{"compound": "ZrTaIr2", "space_group": "P4/mmm", "system": "Co substituting for Ir, 1 in 16", "method": "AM05", "mean density of states in a window of roughly ±0.4 eV centred on EF [states/eV per atom]": 0.746}